First-principles data

With PBE, we obtain for AuBiTeSe (space group R3m) a N(E) within ~0.2 eV of E_F of 0.307 states/eV per atom and a mean Fermi velocity ⟨v_F⟩ of 7.030 10⁵ m/s.